Calculated properties

Formula; Theory; Work of separation [J/m²]; Shortest distance across [Å]; Interface dipole [eV]
rhombohedral germanium telluride (11-20)/RbErS2(10-14); r²SCAN+rVV10; 0.460; 2.50; 1.33